Formula, Symmetry, Case, Method, Remark, Result
La8Si5As, I-4, "neutral Si vacancy defect (v(Si)) (site 1 of 2), calculated in a cell of 28 atoms", r2SCAN+SOC, -, density of states within about 0.4 eV of the Fermi level 0.783 states/eV per atom
AuCu, P-3m1, "Co atom occupying a Cu lattice site (Co(Cu)), 1 of 18 replaced", r2SCAN meta-GGA, -, density of states within about 0.4 eV of the Fermi level 0.316 states/eV per atom; spin polarisation near the Fermi level -3.75 %; largest spin moment on one atom 1.959 μB
IrNi3, P4/mmm, -, r2SCAN meta-GGA, -, density of states within about 0.4 eV of the Fermi level 1.196 states/eV per atom; spin polarisation near the Fermi level -42.03 %; largest spin moment on one atom 0.814 μB
HfAuIn, I4/mmm, -, GGA-PBEsol, -, density of states within about 0.4 eV of the Fermi level 0.334 states/eV per atom
LaScPd6, P4/mmm, "neutral Sc-on-Pd antisite (next to 8 Pd and 4 Sc), 32-atom cell", r2SCAN+SOC, -, density of states within about 0.4 eV of the Fermi level 0.229 states/eV per atom
CoSi4, P3121, "neutral Si vacancy defect (v(Si)) (site 2 of 3), calculated in a cell of 30 atoms", DFT-LDA, "doubtful: the average over energy may be far from the value at the Fermi level itself, and can even change the other way", density of states within about 0.4 eV of the Fermi level 0.271 states/eV per atom
MgLaZnIn2, I-4m2, "Si atom occupying an In lattice site (Si(In)), 1 of 10 replaced", HSE12s, -, density of states within about 0.4 eV of the Fermi level 0.274 states/eV per atom
TiCo2NiSi2, Pmn21, -, HSE06 hybrid DFT, -, density of states within about 0.4 eV of the Fermi level 0.440 states/eV per atom
IrPt3, Pm-3m, -, GGA-PBEsol, -, density of states within about 0.4 eV of the Fermi level 1.400 states/eV per atom
CaPdRhGe2, I-4m2, "neutral Rh antisite on the Ge site (Rh(Ge)), calculated in a cell of 25 atoms", r2SCAN meta-GGA, -, density of states within about 0.4 eV of the Fermi level 0.493 states/eV per atom
InSn, P-6m2, "Ga atom occupying an In lattice site (Ga(In)), 1 of 18 replaced", r2SCAN+SOC, doubtful, density of states within about 0.4 eV of the Fermi level 0.458 states/eV per atom
ZrScPd16, C2/m, -, r2SCAN meta-GGA, -, density of states within about 0.4 eV of the Fermi level 0.884 states/eV per atom; energy of mixing from ScPd8 and ZrPd8 in the I4/mmm structure -0.159 meV/atom